Computed values

At the r2SCAN+rVV10 with HSE06 band edges level, O replacing P in rhombohedral K₄BeP₂ [R3̄m] (in the growth that favours it most) shows a formation energy at the VBM for charge state +1 of 0.24 eV, a formation energy at the VBM for charge state 0 of 1.76 eV and a formation energy at the VBM for charge state -1 of 3.95 eV.
According to r2SCAN with HSE06 band edges, Ge vacancy in clinopyroxene CaZnGe2O6 [C2/c] (in the growth that favours it most) has a formation energy at the VBM for charge state +2 of 2.46 eV, a formation energy at the VBM for charge state +1 of 3.27 eV, a formation energy at the VBM for charge state 0 of 4.45 eV, a formation energy at the VBM for charge state -1 of 6.74 eV, a formation energy at the VBM for charge state -3 of 12.37 eV and a formation energy at the VBM for charge state -4 of 15.66 eV.
According to r2SCAN with HSE06 band edges, a Zn-on-Mg antisite defect in monoclinic MgZn₂(AsO₄)₂ [P2₁/c] (in the growth that favours it most) has a formation energy at the VBM for charge state 0 of 0.17 eV and a formation energy at the VBM for charge state -1 of 6.00 eV.
According to r2SCAN with HSE06 band edges, Co replacing Zr in triclinic Zr₂ON₂ [P1] (site 1a at 0.53 0.27 0.33, in the growth that favours it most) has a formation energy at the VBM for charge state +2 of 3.49 eV, a formation energy at the VBM for charge state +1 of 3.89 eV, a formation energy at the VBM for charge state 0 of 4.68 eV, a formation energy at the VBM for charge state -1 of 5.67 eV, a formation energy at the VBM for charge state -2 of 7.16 eV and a formation energy at the VBM for charge state -3 of 9.58 eV.
At the r2SCAN+rVV10 with HSE06 band edges level, a S-on-O antisite defect in triclinic Cd(CH₄N₂S)₂(SCN)₂·2H₂O [P1̄] (in equilibrium with the phases into which the crystal would decompose) (remark: further charges may be stable) shows a formation energy at the VBM for charge state 0 of 0.55 eV.
According to r2SCAN+rVV10 with HSE06 band edges, an Al-site vacancy in rhombohedral magnesium thioaluminate [R3̄m] (in the growth that favours it most) (remark: further charges may be stable) has a formation energy at the VBM for charge state +1 of 1.13 eV, a formation energy at the VBM for charge state 0 of 1.97 eV, a formation energy at the VBM for charge state -1 of 2.95 eV, a formation energy at the VBM for charge state -2 of 4.56 eV and a formation energy at the VBM for charge state -3 of 6.16 eV.
At the r2SCAN with HSE06 band edges level, a vanadium-site vacancy in triclinic CaBi₆V₄O₂₀ [P1̄] (site 2i at 0.06 0.27 0.76, in the growth that favours it most) shows a formation energy at the VBM for charge state -5 of 13.42 eV.
According to r2SCAN with HSE06 band edges, In replacing Cd in rhombohedral CdSnF₆ [R3̄] (in the growth that favours it most) (remark: further charges may be stable) has a formation energy at the VBM for charge state +1 of -4.69 eV and a formation energy at the VBM for charge state -1 of 7.32 eV.
At the r2SCAN+rVV10 with HSE06 band edges level, Li replacing Zn in tetragonal Zn₃BeTe₄ [I4̄2m] (site 2a at 0 0 0, in the growth that favours it most) shows a formation energy at the VBM for charge state 0 of 0.88 eV and a formation energy at the VBM for charge state -1 of 0.95 eV.
According to r2SCAN with HSE06 band edges, Y replacing Ce in zircon-type cerium(IV) orthosilicate (in the growth that favours it most) (remark: further charges may be stable) has a formation energy at the VBM for charge state +1 of 1.95 eV, a formation energy at the VBM for charge state 0 of 1.79 eV and a formation energy at the VBM for charge state -1 of 2.29 eV.
At the r2SCAN with HSE06 band edges level, Ba on Cs's site in Cs2SO4 [Pnma] (site 4c at 0.01 0.25 0.2, in the growth that favours it most) (remark: further charges may be stable) shows a formation energy at the VBM for charge state +1 of -3.52 eV and a formation energy at the VBM for charge state 0 of 1.82 eV.
According to r2SCAN with HSE06 band edges, O on As's site in CaGa2As2 [R-3m] (in the growth that favours it most) has a formation energy at the VBM for charge state 0 of 1.73 eV, a formation energy at the VBM for charge state -1 of 1.74 eV, a formation energy at the VBM for charge state -2 of 1.76 eV and a formation energy at the VBM for charge state -3 of 1.81 eV.